Calculated properties

At the r²SCAN on HSE06 geometries level, Fe on Hf's site in monoclinic HfO2 (space group P21/c) (charge -2, spin 2, about C1 symmetry, nucleus: Hf with 7 O at 1.96 to 2.29 Å, 3.85 Å from the atom with the most spin) shows an atomic spin population (Voronoi partitioning) of 0.004 electrons.
According to PBEsol on HSE06 geometries, the Ge–N complex (Ge_{Si}–N_{O}) in low quartz (SiO2) (charge 0, spin 1/2, about C1 symmetry, nucleus: Si with 3 O at 1.60 to 1.61 Å and 1 N at 1.71 Å, 1.71 Å from the atom with the most spin) has an atomic spin population (Voronoi partitioning) of 0.008 electrons.
At the r²SCAN on HSE06 geometries level, the As–vacancy complex (As_{Si}–V_{Si}) in 4H-SiC (4H polytype, charge -1, spin 1, on the quasi-cubic site of Si and the quasi-cubic site of Si, about C1 symmetry, nucleus: Si with 4 C at 1.84 to 1.90 Å, 1.84 Å from the atom with the most spin) shows an atomic spin population (Voronoi partitioning) of 0.013 electrons.
At the DD-PBE0 on HSE06 geometries level, Sn on Si's site next to interstitial C in diamond cubic Si (space group Fd-3m) (charge -1, spin 1/2, about Cs symmetry, nucleus: Si with 3 Si at 2.34 to 2.37 Å and 1 Sn at 2.63 Å, 5.78 Å from the atom with the most spin) (remark: probably depends on the cell's size) shows an atomic spin population (Voronoi partitioning) of 0.057 electrons.
According to r²SCAN on HSE06 geometries, the Ta interstitial in β-Si3N4 (charge +3, spin 1, about S6 symmetry, nucleus: Si with 4 N at 1.69 to 1.78 Å, 2.86 Å from the atom with the most spin, mean of 6 alike) has an atomic spin population (Voronoi partitioning) of 0.017 electrons.
According to HSE, Fe at the Si position in sinoite (Si2N2O) (charge -2, spin 2, about C1 symmetry, nucleus: Si with 3 N at 1.64 to 1.75 Å and 1 O at 1.65 Å, 2.97 Å from the atom with the most spin) has an atomic spin population (Voronoi partitioning) of 0.011 electrons, an atomic p spin population ρ_p (PAW sphere) of 0.002 electrons and a N_d↑ − N_d↓ in the atom's PAW sphere of 0.004 electrons.
At the HSE level, As on the Ga site in ZB GaAs (charge +1, spin 1/2, about Td symmetry, nucleus: Ga with 4 As at 2.45 to 2.46 Å, 4.7 Å from the atom with the most spin, mean of 6 alike) shows an atomic spin population (Voronoi partitioning) of 0.000 electrons.
At the r²SCAN on HSE06 geometries level, the vacancy–H complex (V_{Si}–H_{i}) in zinc-blende SiGe (an ordered alloy, charge 0, spin 1/2, about Cs symmetry, nucleus: Ge with 4 Si at 2.40 to 2.41 Å, 3.96 Å from the atom with the most spin, mean of 2 alike) shows an atomic spin population (Voronoi partitioning) of 0.037 electrons.
According to PBEsol on HSE06 geometries, Si on the Hf site in zircon-type HfSiO4 (charge +1, spin 1/2, about C1 symmetry, nucleus: Si with 5 O at 1.74 to 1.87 Å and 1 Si at 2.54 Å, part of the defect, 3.05 Å from the atom with the most spin) (remark: a lower, rearranged state exists) has an atomic spin population (Voronoi partitioning) of -0.001 electrons.
At the DD-PBE0 on HSE06 geometries level, Cu on Hf's site in HfZrO4 (space group Pc) (polar orthorhombic phase, Hf and Zr in alternate (001) planes, charge -1, spin 1, about C1 symmetry, nucleus: Hf with 7 O at 2.03 to 2.32 Å, 3.71 Å from the atom with the most spin) shows an atomic spin population (Voronoi partitioning) of 0.001 electrons.
At the PBEsol on HSE06 geometries level, P at the O position in beta-Ga2O3 (charge +2, spin 1/2, on the O site with 3 Ga at a mean 1.91 Å, about C1 symmetry, nucleus: P with 1 O at 1.64 Å and 2 Ga at 2.24 to 2.38 Å, part of the defect and with the most spin) (remark: this charge is never the stable one) shows an atomic spin population (Voronoi partitioning) of 0.528 electrons.
At the DD-PBE0 on HSE06 geometries level, Sn on Zr's site in monoclinic ZrO2 (space group P21/c) (charge +1, spin 1/2, about C1 symmetry, nucleus: Sn with 7 O at 2.03 to 2.41 Å, part of the defect, 2.17 Å from the atom with the most spin) shows an atomic spin population (Voronoi partitioning) of -0.006 electrons.
At the PBEsol on HSE06 geometries level, an O vacancy in zircon (ZrSiO4) (charge -1, spin 1/2, about Cs symmetry, nucleus: Zr with 7 O at 2.21 to 2.37 Å, with the most spin) shows an atomic spin population (Voronoi partitioning) of 0.485 electrons.
According to PBEsol on HSE06 geometries, Mg at the Sn position in rutile SnO2 (charge 0, spin 1, about C2v symmetry, nucleus: Sn with 6 O at 1.99 to 2.18 Å, 2.18 Å from the atom with the most spin, mean of 2 alike) (remark: not a gapped ground state in this method) has an atomic spin population (Voronoi partitioning) of -0.007 electrons.
At the PBEsol on HSE06 geometries level, an In vacancy in zinc-blende InP (space group F-43m) (charge -2, spin 1/2, about C3v symmetry, nucleus: In with 4 P at 2.53 to 2.60 Å, 6.37 Å from the atom with the most spin, mean of 3 alike) shows an atomic spin population (Voronoi partitioning) of 0.007 electrons.
At the HSE level, Cu at the Ti position in rutile TiO2 (space group P4_2/mnm) (charge -1, spin 1, about D2h symmetry, nucleus: Ti with 6 O at 1.90 to 1.99 Å, 2.92 Å from the atom with the most spin, mean of 2 alike) shows an atomic spin population (Voronoi partitioning) of -0.008 electrons, a site-projected net spin of s character (PAW sphere) of -0.001 electrons and a N_d↑ − N_d↓ in the atom's PAW sphere of -0.009 electrons.